Computed values

## C on Si's site near the interface of SiO2 on the polar faces of 4H-SiC, 1.4 Å into the 4H-SiC from interface 2, the C face, (000-1), of 4H-SiC against SiO2
r2SCAN results
remark: one site in one model; one charge is only metastable; the same calculation in HSE06 missed its lab check
+1/0 CTL referenced to the 4H-SiC VBM: -0.28 eV
0/-1 CTL referenced to the 4H-SiC VBM: 3.00 eV